## Sn(iPr)(NMe2)3 adsorbed on bare Cu(111), not dissociated, surface concentration 0.67E14 cm-2
rev-vdW-DF2 results
remark: the same calculation in r2SCAN+rVV10 missed its lab check; partly dissociated, with a bond stretched by over 18%; at best metastable, as a reacted form is lower in r2SCAN+rVV10
adsorbate binding energy E$_{b}$ (more negative = stronger binding): -1.77 eV

## indium gallium zinc oxide InGaZnO$_{4}$ (P2/m, #10), vacancy–Sn defect pair (VGa–SnIn), cations ordered, energetically most favourable configuration at each charge
HSEsol results
remark: the supercell may bias an open shell's anisotropy; not checked against measurements
linear strain dependence of the formation energy under in-plane biaxial tension on (001), defect charge -1, Fermi level pinned at the valence band edge: -91 meV/%
slope of defect formation energy vs. tensile strain, uniaxial stress along [100], charge -1, Fermi level at the valence band edge: -12 meV/%

## gaseous RhCp(CO)(PMe3), name: carbonyl(cyclopentadienyl)(trimethylphosphine)rhodium
ωB97M-V//ωB97X-D3(BJ) results
remark: the ion is at best metastable
Rh 4d AO contribution to the excess-electron MO (optimized anion): 37 %
C 2p AO contribution to the excess-electron MO (optimized anion): 30 %
P 3p AO contribution to the excess-electron MO (optimized anion): 8 %
C 2s AO contribution to the excess-electron MO (optimized anion): 5 %
P 3s AO contribution to the excess-electron MO (optimized anion): 5 %
O 2p AO contribution to the excess-electron MO (optimized anion): 5 %

## 4H-SiC, C vacancy defect (VC), global-minimum configuration found for each charge state
HSE06 results
remark: it may have changed its form; not checked against measurements
ε(+2/+1) − E$_{VBM}$ at -2% biaxial (001) strain: 1.430 eV

## reactant-side complex (gas-phase ligand exchange, Si(OCH$_{3}$)$_{4}$ + BH$_{3}$ → SiH(OCH$_{3}$)$_{3}$ + BH$_{2}$OCH$_{3}$), singlet state
r2SCAN-D4//ωB97X-D3(BJ) results
remark: not checked against measurements
H$_{rel}$ (298 K, separated reactants as zero): -80.2 kJ/mol

## monoclinic HfO$_{2}$ (P2$_{1}$/c, #14), H–vacancy defect pair (H$_{\mathrm{i}}$–Vac$_{\mathrm{O}}$), charge -1, on the O site with 4 Hf at 2.14 to 2.25 Å, atom: O with 4 Hf at 2.09 to 2.28 Å, 2.2 Å from the defect
HSE06 ΔSCF on r2SCAN geometries results
remark: such values missed their lab check
O 1s XPS chemical shift vs. the equivalent site in the defect-free crystal: -0.55 eV
ΔE$_{B}$(O 1s) relative to the perfect-crystal O site average: -0.29 eV

## platinum oxide Pt$_{3}$O$_{4}$ (Pm-3n, #223), geometry optimized at the r²SCAN level
LAK + Boltzmann transport with a constant mean free path results
remark: not checked against measurements
relative resistivity change in a transverse magnetic field (orbital effect, averaged over three axes, B times mean free path of 100 T nm): 1.4 %
relative resistivity change in a transverse magnetic field (orbital effect, averaged over three axes, B times mean free path of 1000 T nm): 33 %
three-axis-averaged longitudinal orbital magnetoresistance at Bλ = 100 T·nm: 0.47 %
three-axis-averaged longitudinal orbital magnetoresistance at Bλ = 1000 T·nm: 5.0 %

## B2 NiAl, Fe-for-Al substitution (FeAl)
r2SCAN results
remark: not checked against measurements
isotropic elastic dipole (positive for lattice expansion): -0.6 eV

## a-WO$_{3}$ with 4.1 OH/nm² (W native oxide model), tricarbonyl(trimethylenemethane)ruthenium adsorbed on a full inhibitor layer of (dimethylamino)trimethylsilane (bound by SiMe3(NMe2) + H* → SiC3H9* + C2H7N; 2.7 per nm²), supercell area 1.46 nm², p$_{gas}$ = 10 Pa
transition-state theory on rev-vdW-DF2//r2SCAN+rVV10 results
remark: not checked against measurements; one patch of a glass that a learned potential made; with estimated vibrations
common logarithm of the fraction of sites occupied by the intact molecule at equilibrium at 250 °C, disregarding reactions: -10.4

## bare Co(0001), bis(cyclopentadienyl)cobalt adsorbed on a full inhibitor layer of acetylacetone (enol) (bound by Hacac → C5H7O2* + ½ H2; 2.7 per nm²), 1.47 nm² cell
rev-vdW-DF2//r2SCAN+rVV10 results
remark: not checked against measurements
adsorption energy for molecular (undissociated) adsorption, negative if favorable: -0.59 eV

## TiBr$_{3}$* on N/Ti-terminated TiN(100)
detailed balance with unit sticking on rev-vdW-DF2 results
remark: this method missed its lab check on binding energies
log10 k$_{des}$ (s⁻¹) at 200 °C: -17.0
log10 k$_{des}$ (s⁻¹) at 300 °C: -10.9
log10 k$_{des}$ (s⁻¹) at 400 °C: -6.7

## beta-Si3N4 (P63/m), interstitial Ag, net spin 1 μB at charge 0 and 0 μB at charge -1
r2SCAN results
remark: such values missed their lab check
luminescence band width at 0 K for capture of a hole by the defect with charge -1: 0.59 eV

## gas-phase dissociative electron attachment e⁻ + Si(OH)(OEt) → Si(OEt)⁻ + OH
PBE0-D3(BJ)//ωB97X-D3(BJ) results
remark: not checked against measurements
0 K thermochemical limit for the reaction: 4.58 eV

## wurtzite-type AlN with gallium substituted on 50% of the cation sites, 0 GPa, one Al$_{24}$Ga$_{24}$N$_{48}$ quasirandom supercell, spatially uniform +P to −P switching through P6_3/mmc
PBEsol results
ferroelectric polarization P$_{s}$ along c, half of the total reversal 2P_s: 134.9 μC cm⁻²

## In-Ga-Zn oxide (amorphous, 2:2:1 metal atomic ratio), Zn atom (bonded to 4 O; 2.84 Å from the defect) at interstitial H (charge +1; as a hydroxyl; nearest metals Ga at 2.5 Å, In at 2.7 Å, Ga at 2.8 Å, Zn at 2.8 Å and In at 2.9 Å)
HSE06 on r2SCAN geometries results
remark: such values missed their lab check; a learned potential made the glass
⁶⁷Zn NQCC (C_Q): 13.9 MHz

## In-Ga-Zn oxide (amorphous, 2:1:2 metal atomic ratio), O atom (bonded to 2 Ga and 1 Zn; 3.35 Å from the defect) at an O vacancy (charge +2; the missing O was bonded to 1 Ga and 3 Zn; nearest metals Ga at 1.8 Å, Zn at 2.0 Å, Zn at 2.2 Å, Zn at 2.7 Å and In at 3.6 Å)
r2SCAN results
remark: such values missed their lab check; a learned potential made the glass
electric quadrupole coupling constant C_Q of the O-17 nucleus: -2.17 MHz
EFG tensor asymmetry: 0.75

## the 180° domain wall on (11-20) in wurtzite Al0.875Sc0.125N, the armchair inversion boundary, one random arrangement of 240 sites
HSE06 on r2SCAN+rVV10 geometries results
remark: not checked against measurements
wall energy: 254 mJ/m²
mean energy barrier for one-step propagation of a planar domain wall: 266 mJ/m²

## aqueous cleavage of the Si-O bond of Si(OH)2-O in the ring Si(OH)2O(Si(OH)2O) (a cluster model of strained SiO2) by HF, microsolvated by 3 extra waters, 1 mol/L etchant, associative route
LC-ωPBE-D3(BJ)/SMD//B3LYP-D4 results
remark: this method missed its lab check; in ωB97M-V/SMD it lies below a neighboring minimum, so is no barrier from that side
Gibbs free energy of TS2 (Si–O bond cleavage with H transfer) relative to the separated reactants at 25 °C: -26.0 kJ/mol

## SiH3OC(CH3)(CHC(CH3)(O)) adsorbed on Ru/Si-terminated CsCl-type RuSi(110)
rev-vdW-DF2 results
remark: a lower, chelated state may have been missed
minimum adsorbate–surface C–Ru distance: 2.26 Å
minimum adsorbate–surface C–Si distance: 2.42 Å
minimum adsorbate–surface O–Si distance: 1.70 Å
minimum adsorbate–surface Si–Ru distance: 2.37 Å
shortest Si-Si bond length at the adsorbate/surface interface: 2.83 Å
minimum adsorbate–surface H–Ru distance: 1.67 Å

## In-Ga-Zn oxide (amorphous, 3:1:1 metal atomic ratio), O atom (bonded to 2 In and 1 Ga at 1.90 to 2.32 Å), defect-free, melt-quenched sample 4
HSE06 on r2SCAN geometries results
remark: such values missed their lab check; a learned potential made the glass
electric quadrupole coupling constant C_Q of the O-17 nucleus: -3.76 MHz

## N at the Σ17 (530)[001] symmetric tilt grain boundary in bcc Mo, one solute atom per 0.87 nm²
RPBE results
remark: only its sign in r2SCAN was checked against measurements
change in Griffith work of interfacial separation per solute atom (Rice-Wang, negative if embrittling), solute kept at the site where cleavage finds it: -0.82 eV

## rutile TiO2, (101) film at +3% biaxial strain, space group P1, the ideal rutile cell's axes
PBEsol results
remark: the same calculation in PBEsol on the r2SCAN+rVV10 structure missed its lab check
optical dielectric constant ε$_{opt}$ (E ∥ a): 6.53
bb component of the electronic dielectric tensor: 6.59
ε$_{∞}$ along c: 8.44

## a regular Zn-O bond near the interface of amorphous Al2O3 on amorphous InGaZn4O7, 0.1 Å into the amorphous InGaZn4O7 from interface 2, total charge 0, reaction: Zn-O + H2 → Zn-H + H-O
r2SCAN+rVV10 results
remark: one path at one site in one model; not checked against measurements
IS energy referenced to the separated reactants, neutral site and gas-phase H$_{2}$: 0.49 eV
transition-state energy relative to the isolated neutral site and gas-phase H$_{2}$: 1.40 eV
final-state energy relative to the isolated neutral site and gas-phase H$_{2}$: 0.44 eV

## hydrolysis in aqueous acid (H$_{3}$O⁺) of the silicon–oxygen bond of SiF$_{3}$-OPO(OH)$_{2}$ (a cluster representing phosphorus-doped silica glass), microsolvated by 3 extra waters, 1 mol/L etchant, associative route
ωB97M-V/SMD//B3LYP-D4 results
remark: this method missed its lab check; probably too high, as the hydronium must stay beside the bond
Δ‡G at 25 °C (greatest increase from the reactants or any preceding local minimum, counting those off the path): 35.6 kJ/mol
log10 of the Eyring rate constant per bond (s⁻¹) at 25 °C and 1 M etchant: 6.6

## (010) face of orthorhombic NiSi (Pnma, b shortest), initially bare, with chlorine adsorbed at an areal density of 3.5 atoms nm⁻², reaction HCl(g) → Cl(surface) + 1/2 H2(g), 1.13 nm² supercell
rev-vdW-DF2//r2SCAN+rVV10 results
remark: not checked against measurements; the starting surface has a lower form
mean differential reaction energy over the range from zero to this coverage: -1.37 eV

## aqueous Ga(OH)$_{2}$(H$_{2}$O)-PH$_{2}$ + HF reaction (Ga–P cleavage, GaP cluster model), 6 extra explicit H2O, [etchant] = 1 M, incoming ligand coordinates to the metal first
ωB97M-V/SMD//B3LYP-D4 results
remark: this method missed its lab check; includes the metal's uptake of water; the metal may hold too few waters
electronic energy ΔE of the prereaction complex referenced to the free reactants: -96.8 kJ/mol
electronic energy ΔE of the first TS (formation of the gallium-fluorine bond) with the isolated reactants as zero: -65.2 kJ/mol
first-intermediate electronic energy (after the metal binds a new group other than water, before bond cleavage) referenced to the reactants at infinite separation: -108.0 kJ/mol
electronic energy ΔE of the second TS (transfer of 2 H) measured from the separated reactants: -27.7 kJ/mol
E$_{el}$(INT2) − E$_{el}$(separated reactants) with the bond intact and a new non-H2O ligand on the metal: -89.3 kJ/mol
ΔE$_{el}$ of the Ga–P bond-breaking transition state TS3 vs. separated reactants: -90.1 kJ/mol

## Σ29 (520)[001] symmetric tilt grain boundary in diamond-cubic Ge
HSE06 results
remark: not checked against measurements; may depend on the cell's size
E$_{GB}$: 0.431 J/m2

## gas-phase addition of BH$_{3}$ to MoOCl$_{3}$ to form MoH(BH$_{2}$O)Cl$_{3}$
CCSD(T)//ωB97X-D3(BJ) results
remark: not checked against measurements; part of the path wasn't followed, so the barrier may be higher; its basis overbinds saddles with such heavy atoms, so the barrier is probably too low
transition-state enthalpy at 298 K (relative to the separated reactants, doublet path, step 2 of 2): -8.3 kJ/mol

## α-quartz SiO2 (P3221), interstitial C, net spin 1 μB at charge -1 and 0 μB at charge -2
DD-r2SCAN results
remark: such barriers missed their lab check, and real ones can be far lower
classical electron capture barrier at charge -1 from the configuration coordinate diagram: 0.02 eV
electron capture barrier from Marcus theory (initial charge state -1): 0.02 eV

## B2 LuPd, single-crystalline, specularity parameter p = 0, average over crystal orientations
RPBE + a Boltzmann size-effect model results
remark: not checked against measurements; its bulk resistivity comes from a calculation that missed its lab check
line resistivity at 295 K (5 nm CD, aspect ratio 1): 25.9 uOhm cm
line resistivity at 295 K (10 nm CD, aspect ratio 1): 16.6 uOhm cm
line resistivity at 295 K (20 nm CD, aspect ratio 1): 12.0 uOhm cm
line resistivity at 295 K (50 nm CD, aspect ratio 1): 9.34 uOhm cm

## one Pt atom on free-standing monolayer h-BN with a single B vacancy, at 6% biaxial tension
rev-vdW-DF2 on r2SCAN+rVV10 geometries results
remark: the same calculation in r2SCAN+rVV10 missed its lab check
binding energy at the most stable site, relative to the free atom (positive = bound): 7.76 eV
transition-state energy relative to the isolated atom, for passage through the sheet: -7.34 eV
energy at the most stable site relative to an adatom on the pristine sheet: -5.53 eV
saddle-point energy for permeation through the sheet, relative to an adatom on the pristine sheet: -5.11 eV

## the reaction CH3NH2* → CH3* + NH2* on Co/Si-terminated CoSi2(110)
harmonic transition-state theory on RPBE//rev-vdW-DF2 results
base-10 logarithm of the forward reaction rate constant in s⁻¹ at 200 °C: -8.3
base-10 logarithm of the forward reaction rate constant in s⁻¹ at 300 °C: -4.6
base-10 logarithm of the forward reaction rate constant in s⁻¹ at 400 °C: -1.9
log10 of the reverse rate constant in s⁻¹ at 300 °C, per site at unit coverages: -9.9
log10 of the probability of reaction per surface impingement from the gas at 300 °C: -16.4